First-principles data

When InTeI (P3m1) is calculated with r²SCAN with spin-orbit coupling, the r2SCAN spin splitting at the valence band maximum is 0.000 meV, the valence-band-edge Rashba constant calculated with r²SCAN is 0.01 eV Å, the r²SCAN spin-splitting energy ΔE at the CBM is 51 meV, the Rashba coupling strength αR at the bottom of the conduction band in r2SCAN is 1.15 eV Å and the single-axis share of the spin texture at the conduction band minimum in r²SCAN is 50 %.